DFT results

PBE+D3(BJ) gives In2AsN (P-4m2) (-2% biaxial strain in the (001) plane) an average electron speed at the Fermi level of 3.087 10⁵ m/s.